Task: estimate the DFT (PBEsol) result for tetragonal Ru-Ga compound Ru$_{2}$Ga$_{3}$ in I4/mmm (uniaxial [100] strain of -0.75%).
Answer: near-Fermi-level density of states (DOS, window half-width ≈ 0.2 eV) 0.415 states/eV per atom, strain energy per atom 0.564 meV per atom and applied uniaxial stress (σ > 0 for tension) -1.748 GPa

Task: estimate the r2SCAN meta-GGA result for monoclinic Nb-W-Mo compound NbW$_{4}$Mo in C2/m (under an applied pressure of 2 GPa).
Answer: near-Fermi-level density of states (DOS, window half-width ≈ 0.2 eV) 0.373 states/eV per atom

Q: What does r2SCAN meta-GGA give for Heusler ZrPd$_{2}$Sn?
A: The near-Fermi-level density of states (DOS, window half-width ≈ 0.2 eV) is 0.410 states/eV per atom and the avg. Fermi velocity v$_{F}$ is 5.186 10⁵ m/s.

Q: What does DFT (PBEsol) give for Zr5Nb in C2/m?
A: The near-Fermi-level density of states (DOS, window half-width ≈ 0.2 eV) is 1.515 states/eV per atom.